Crystal; Space group; Method; Work function [eV]
(10-11) Ni3Pt surface; P6_3/mmc; r2SCAN; 4.62